compound & space group & functional & DOS within ~0.4 eV of E$_F$ [states/eV per atom] \\
\hline
Hf2ZrPd3Zn6 & Imm2 & HISS & 0.328 \\